Simulation summary

| compound | space group | system | theory | remark | result |
|---|---|---|---|---|---|
| π-phase Mg3FeAl9Si5 | - | Zn_Al (3-fold site), 1 in 18 | HSE06 hybrid DFT | doubtful: it includes the strain energy of another functional's geometry | substitution energy 0.30 eV |
| rhombohedral K2ScTlI6 | R3 | Br_I (site 2 of 2), 1 in 24 | RS-DDH | - | computed widest gap near the Fermi level 4.353 eV; computed gap between filled and empty levels 4.353 eV |
| rhombohedral AlIn2Ga3PAs5 | R3 | - | PET-OMat-S (machine-learned potential) | - | shear modulus (Hill average) 33.14 GPa; Young's modulus (Hill average) 83.45 GPa; elastic constant C11 103.8 GPa; elastic constant C12 39.45 GPa; elastic constant C13 27.27 GPa; elastic constant C33 123.9 GPa |
| monoclinic CaAuInGa | C2/m | (100) slab, 15.6 Å film | BEEF-vdW | - | work function 3.38 eV |